Computed values

ZrSi2 (Cmcm), Cl on Si's site near Si on Zr's site by r²SCAN (remark: another form has nearly the same energy) → off-site displacement of Cl relative to the nearest Si site of the defect-free lattice 0.20 Å